Calculations on monoclinic GaSiGe₂C₃N [Pm, monoclinic] with DFT-PBEsol yield an effective mass of electrons of 0.36 m_0. Calculations on monoclinic PbGe₂Br₆ [C2/m, monoclinic] with mBEEF yield an effective mass of electrons of 0.47 m_0. With HISS+SOC, we obtain for monoclinic Sc₂Ga₃AlN₆ [C2/m, monoclinic] an effective mass of electrons of 0.54 m_0. Calculations on orthorhombic GaAl₂PSb₂ [Imm2, orthorhombic] with DFT-PBEsol yield an effective mass of electrons of 0.18 m_0.